As measured, unstrained MgO (Fm-3m) has a refractive index of 1.74 (at 589 nm). As measured, unstrained MgO (phase not stated) has an electronic permittivity of 2.95 (square of refractive index, labelled sodium D line).
Q: What does DFT-PBE give for B4 MgO (+1.5% isotropic strain within the (0001) plane)?
A: The lowest optical phonon frequency at Γ (imaginary shown as negative) is 202.6 cm-1, the orientationally averaged electronic relative permittivity ε$_{r}$,∞ is 2.996, the zero-frequency electronic refractive index (directional average) is 1.731 and the optical anisotropy Δn (n$_{e}$ − n$_{o}$) is 0.032.

Task: estimate the SevenNet-0 (machine-learned potential) result for HgScF4 (R-3m).
Answer: lowest optical phonon frequency at Γ (imaginary shown as negative) 50.99 cm-1

Task: estimate the PET-MAD-S 1.6 (machine-learned potential) result for MgSn5Se6 (Cmm2).
Answer: lowest optical phonon frequency at Γ (imaginary shown as negative) -47.57 cm-1

Q: What does DFT-PBE give for Pb2GeSe3 (P-3m1)?
A: The lowest optical phonon frequency at Γ (imaginary shown as negative) is -53.78 cm-1.

Q: What does DFT-PBEsol give for NaSbTe$_{2}$ (#166)?
A: The lowest optical phonon frequency at Γ (imaginary shown as negative) is 83.23 cm-1.

Q: What does MACE-MPA-0+D3(BJ) (machine-learned potential) give for Ga8Te2Se5S (Pm)?
A: The lowest optical phonon frequency at Γ (imaginary shown as negative) is 20.98 cm-1.

Q: What does MACE-MPA-0 (machine-learned potential) give for Sc3Ga2Al3N8 (Cm)?
A: The lowest optical phonon frequency at Γ (imaginary shown as negative) is -102.8 cm-1.

Q: What does rev-vdW-DF2 give for ZnGeO$_{2}$ (#99)?
A: The lowest optical phonon frequency at Γ (imaginary shown as negative) is 56.44 cm-1.

Task: estimate the DFT-PBE result for SrCaTi$_{2}$O$_{6}$ (strontium calcium titanium oxide) (#107).
Answer: lowest optical phonon frequency at Γ (imaginary shown as negative) -118.5 cm-1, orientationally averaged electronic relative permittivity ε$_{r}$,∞ 5.565, zero-frequency electronic refractive index (directional average) 2.359 and optical anisotropy Δn (n$_{e}$ − n$_{o}$) -0.152

Task: estimate the GFN1-xTB (tight binding) result for zinc blende SnSi (-4.5% isotropic strain within the (111) plane).
Answer: lowest optical phonon frequency at Γ (imaginary shown as negative) 374.7 cm-1

Task: estimate the DFT-r2SCAN result for Au$_{2}$GeP$_{2}$ (#63).
Answer: lowest optical phonon frequency at Γ (imaginary shown as negative) -54.95 cm-1

Task: estimate the PET-MAD-S 1.6 (machine-learned potential) result for Zn$_{4}$S$_{3}$Te (#156).
Answer: lowest optical phonon frequency at Γ (imaginary shown as negative) 44.31 cm-1

Task: estimate the DFT-PBEsol result for TiSi$_{2}$O$_{6}$ (#21) (+0.75% isotropic strain within the (001) plane).
Answer: lowest optical phonon frequency at Γ (imaginary shown as negative) -35.49 cm-1, orientationally averaged electronic relative permittivity ε$_{r}$,∞ 2.766 and zero-frequency electronic refractive index (directional average) 1.663

Task: estimate the MACE-MPA-0 (machine-learned potential) result for RuFeTe4 (P2/m) (+1% uniaxial strain along [010]).
Answer: lowest optical phonon frequency at Γ (imaginary shown as negative) 91.79 cm-1

Task: estimate the DFT-PBE result for HfZr$_{3}$O$_{8}$ (hafnium zirconium oxide) (#25) (+2% isotropic strain within the (010) plane).
Answer: lowest optical phonon frequency at Γ (imaginary shown as negative) -75.17 cm-1

Q: What does DFT-PBEsol give for AlBaGeH (#156)?
A: The lowest optical phonon frequency at Γ (imaginary shown as negative) is 106.6 cm-1.